Calculated properties

The (100) face of tetragonal LaCoGe (P4/nmm, No. 129) was studied in RPBE, where its adsorption energy of H by RPBE equals -0.50 eV, its adsorption energy of N by RPBE equals -0.90 eV and its adsorption energy of H less that of N by RPBE equals 0.41 eV.
Y2MgNi2 (P4/mbm) was studied in DFT (r2SCAN), where its density equals 5.25 g/cm³, its energy above competing phases equals 1 meV/atom, its cohesive energy equals 4.17 eV/atom and its states at Fermi level equals 0.68 per eV per atom.
Within r2SCAN+rVV10, P on S's site in K3TaS4 (Pnma) is found to have a room-temperature width of the acceptor's emission band of 0.42 eV and a defect's Huang-Rhys factor of 16.7.
the annealed (1200 °C/0.05 s) Si stack of 35 nm at 3×10²⁰ As/cm³ over 1×10¹⁸ B/cm³ was studied in PBEsol, where its drive-in equals 3.90 nm, its sheet resistance equals 183 Ω/sq, its slope at the junction equals 0.578 nm/decade and its active dopant at the surface equals 18.8 10¹⁹ cm⁻³.